Calculated properties

## ferroelectric LiNbO3 [R3c], +1% biaxial strain in the (11-20) plane, other dimensions held
G0W0+BSE results
binding energy of the lowest direct exciton: 0.709 eV
energy of the lowest bright exciton: 5.197 eV
refractive index at 589 nm with excitons: 2.253
observed: unstrained LiNbO3 (R3c): refractive index = 2.3 (single crystal, birefringent)

## MoWO4 [P4/mmm]
DFT-PBEsol results
calculated band gap: 0.00 eV

## Ta₂NbSb (tantalum niobium antimonide) [Ama2]
DFT-r2SCAN results
formation energy: -0.23 eV/atom

## SnGeSi₄ [Cm]
DFT-PBEsol results
remark: without LO-TO splitting
highest zone-center phonon frequency: 495 cm-1